Calculated properties

With HSE06, we obtain for the (110) surface of PdNi2Zn3 (P4/mmm) (7.8 Å film) (remark: doubtful) a work function of 4.29 eV.

Calculations on a 2D sheet of ZrNb2Te6 (C2/m, monoclinic) (2-layer-thick film) with r2SCAN+D3(BJ) (remark: doubtful: the cells may differ in a second way, such as a distortion that only some of them made, so their differences needn't come from the stated change) yield an average nearest-neighbour interatomic distance of 2.810 angstrom.

Calculations on a Zr2Sb(100) slab (I4/mmm, tetragonal) (thickness t = 6.1 Å) with PBEsol yield a γ_surf of 1.69 J/m^2.

With r2SCAN+rVV10+SOC, we obtain for a 2D sheet of Sb6S4Te5 (Cm, monoclinic) (number of layers: 1) an electron effective mass of 0.23 mₑ.

With optPBE-vdW, we obtain for the (10-10) surface of UOs2 (P63/mmc) (9.3 Å film) (remark: doubtful: it includes the strain energy of another functional's geometry) a γ_surf of 2.62 J/m^2.

Calculations on a neutral aluminum-on-titanium antisite defect in Ti2NbRu6Al3 (C2/m, monoclinic) (24-atom host supercell) with r2SCAN+rVV10 yield a density of states within about 0.4 eV of the Fermi energy of 0.620 states/eV per atom.

Calculations on a silver dopant on a magnesium site (next to 2 Cu, 2 La and 8 Mg) in Mg4LaCu (P-62m, hexagonal) (1/24 substitution) with PBEsol yield a density of states within about 0.4 eV of the Fermi energy of 0.660 states/eV per atom.

With HSE06, we obtain for TaTiCoRu5 (Pm, monoclinic) a calculated band gap of 0.00 eV.

Calculations on the (010) surface of ScIn3S6 (P21/m) (3.8 Å film) with HISS yield a valence band maximum below the vacuum level of 7.54 eV.

With vdW-DF2, we obtain for a platinum dopant on a germanium site in Y5Ge3 (P63/mcm, hexagonal) (1/12 substitution) a density of states within about 0.4 eV of the Fermi energy of 0.703 states/eV per atom.

With mBJ, we obtain for neutral interstitial fluorine in HPbOI (C2/m, monoclinic) (32-atom host supercell) a calculated energy of the lowest unoccupied state relative to the highest occupied state of 0.000 eV.

With vdW-DF3-opt2, we obtain for a gallium dopant on an arsenic site in Ba2Au2SnAs (P-6m2, hexagonal) (1/4 substitution) a density of states within about 0.4 eV of the Fermi energy of 0.593 states/eV per atom.

Calculations on a 2D sheet of Sn5S2Se8 (C2/m, monoclinic) (number of layers: 1) with r2SCAN+D3(BJ) (remark: doubtful) yield an electron effective mass of 0.33 mₑ.

With r2SCAN+D3(BJ), we obtain for a tungsten dopant on a silver site in AgNCO (P21/m, monoclinic) (1/8 substitution) a highest spin magnetic moment among all atomic sites of 2.213 μB.

Calculations on Cd substituting for Bi in K2YBiS4 (P2/m) (1 in 4) with SG4 yield a calculated largest E_g near the Fermi energy of 2.446 eV and a calculated energy of the lowest unoccupied state relative to the highest occupied state of 0.000 eV.

With HSE06, we obtain for a MgZn4S4Te(11-20) slab (R3m, rhombohedral) (thickness t = 3.9 Å) a calculated band gap of 3.85 eV.